{"formula": "K2HfO3", "sg": "Pnma, orthorhombic", "case": "interstitial He (He_i)", "xc": "r2SCAN", "remark": "in a cell of 24 atoms", "binding energy of one added He atom [eV]": -0.54, "volume that one added He atom takes up [Å³]": 8.3}
{"formula": "Hf5TaC4", "sg": "C2/m", "case": "interstitial He", "xc": "r2SCAN", "binding energy of one added He atom [eV]": -2.58, "volume that one added He atom takes up [Å³]": 4.9, "change of the cell's net moment with one He atom added [μB]": 0.00}
{"formula": "Hf2TaAlC2", "sg": "P6_3/mmc, hexagonal", "case": "interstitial He (He_i)", "xc": "r2SCAN", "binding energy of one added He atom [eV]": -2.10, "volume that one added He atom takes up [Å³]": 4.7, "change of the cell's net moment with one He atom added [μB]": 0.00}
{"formula": "Na2Mg2NiGa4Al18Ti2O41", "sg": "Cm", "case": "interstitial He", "xc": "r2SCAN", "binding energy of one added He atom [eV]": -0.32, "volume that one added He atom takes up [Å³]": 1.3, "change of the cell's net moment with one He atom added [μB]": 0.01}
{"formula": "Ca2U2O7", "sg": "Fd-3m, cubic", "case": "interstitial He (He_i)", "xc": "r2SCAN", "binding energy of one added He atom [eV]": -0.76, "volume that one added He atom takes up [Å³]": 3.7, "change of the cell's net moment with one He atom added [μB]": 0.00}
{"formula": "Ca2OsO6", "sg": "P4_2/mnm, tetragonal", "case": "interstitial He (He_i)", "xc": "r2SCAN", "binding energy of one added He atom [eV]": -0.28, "volume that one added He atom takes up [Å³]": -46.5, "change of the cell's net moment with one He atom added [μB]": 0.00}
{"formula": "β-MgMoO4", "case": "interstitial He (He_i)", "xc": "r2SCAN", "binding energy of one added He atom [eV]": -0.22, "volume that one added He atom takes up [Å³]": 0.8, "change of the cell's net moment with one He atom added [μB]": 0.00}
{"formula": "ScIrAl4GeSi", "sg": "R3m", "case": "interstitial He", "xc": "r2SCAN", "binding energy of one added He atom [eV]": -1.19, "volume that one added He atom takes up [Å³]": 4.0, "change of the cell's net moment with one He atom added [μB]": 0.00}
{"formula": "Zr8C2O", "sg": "C2/m", "case": "interstitial He", "xc": "r2SCAN", "binding energy of one added He atom [eV]": -2.19, "volume that one added He atom takes up [Å³]": 4.3, "change of the cell's net moment with one He atom added [μB]": 0.00}
{"formula": "KNa3GeNb2TeO12", "sg": "C2/m", "case": "interstitial He", "xc": "r2SCAN", "binding energy of one added He atom [eV]": -0.14, "volume that one added He atom takes up [Å³]": 0.6, "change of the cell's net moment with one He atom added [μB]": 0.00}
{"formula": "TiPdPtAl7", "sg": "I4mm, tetragonal", "case": "interstitial He (He_i)", "xc": "r2SCAN", "remark": "in a cell of 20 atoms", "binding energy of one added He atom [eV]": -1.38, "volume that one added He atom takes up [Å³]": 3.8}
{"formula": "Dy3Ni6Si2", "sg": "Im-3m, cubic", "case": "interstitial He (He_i)", "xc": "r2SCAN", "remark": "4f moments left out", "binding energy of one added He atom [eV]": -2.17, "volume that one added He atom takes up [Å³]": 6.2, "change of the cell's net moment with one He atom added [μB]": 2.08}
{"formula": "Zr3Ta2Sn3", "sg": "P6_3/mcm, hexagonal", "case": "interstitial He (He_i)", "xc": "r2SCAN", "binding energy of one added He atom [eV]": -1.86, "volume that one added He atom takes up [Å³]": 4.4, "change of the cell's net moment with one He atom added [μB]": 0.00}
{"formula": "CaNi9Rh3Ge2As5", "sg": "Pm, monoclinic", "case": "interstitial He (He_i)", "xc": "r2SCAN", "remark": "in a cell of 40 atoms", "binding energy of one added He atom [eV]": -0.42, "volume that one added He atom takes up [Å³]": 1.9}
{"formula": "LaRhPdP", "sg": "Cmcm, orthorhombic", "case": "interstitial He (He_i)", "xc": "PBEsol", "binding energy of one added He atom [eV]": -1.53, "volume that one added He atom takes up [Å³]": 4.8, "change of the cell's net moment with one He atom added [μB]": 0.00}
{"formula": "Ba3Y2Zr2Si16N28", "sg": "Cmm2, orthorhombic", "case": "interstitial He (He_i)", "xc": "r2SCAN", "binding energy of one added He atom [eV]": -0.07, "volume that one added He atom takes up [Å³]": 0.3, "change of the cell's net moment with one He atom added [μB]": 0.00}
{"formula": "Sc4Ru7As6", "sg": "Im-3m", "case": "interstitial He", "xc": "r2SCAN", "remark": "in a cell of 17 atoms", "binding energy of one added He atom [eV]": -2.40, "volume that one added He atom takes up [Å³]": 7.0}
{"formula": "ScNi4As2", "sg": "P4_2/mnm, tetragonal", "case": "interstitial He (He_i)", "xc": "r2SCAN", "remark": "in a cell of 28 atoms", "binding energy of one added He atom [eV]": -2.61, "volume that one added He atom takes up [Å³]": 5.4}
{"formula": "monoclinic Ta6S", "case": "interstitial He (He_i)", "xc": "r2SCAN", "remark": "in a cell of 28 atoms", "binding energy of one added He atom [eV]": -2.95, "volume that one added He atom takes up [Å³]": 6.0}
{"formula": "Si2ON2", "sg": "Imm2, orthorhombic", "case": "interstitial He (He_i)", "xc": "r2SCAN", "binding energy of one added He atom [eV]": -0.31, "volume that one added He atom takes up [Å³]": 4.7, "change of the cell's net moment with one He atom added [μB]": 0.00}
{"formula": "Zr2Ti6N8Te", "sg": "Cmmm, orthorhombic", "case": "interstitial He (He_i)", "xc": "r2SCAN", "remark": "in a cell of 34 atoms", "binding energy of one added He atom [eV]": -0.28, "volume that one added He atom takes up [Å³]": 0.5}
{"formula": "PdP2", "sg": "C2/c", "case": "interstitial He", "xc": "r2SCAN", "binding energy of one added He atom [eV]": -1.51, "volume that one added He atom takes up [Å³]": 7.3, "change of the cell's net moment with one He atom added [μB]": 0.00}
{"formula": "Mg2Zr6N9", "sg": "Cmcm, orthorhombic", "case": "interstitial He (He_i)", "xc": "r2SCAN", "binding energy of one added He atom [eV]": -2.57, "volume that one added He atom takes up [Å³]": 4.1, "change of the cell's net moment with one He atom added [μB]": 0.00}
{"formula": "ScZr3N5", "sg": "Cm, monoclinic", "case": "interstitial He (He_i)", "xc": "r2SCAN", "remark": "in a cell of 18 atoms", "binding energy of one added He atom [eV]": -0.69, "volume that one added He atom takes up [Å³]": 1.8}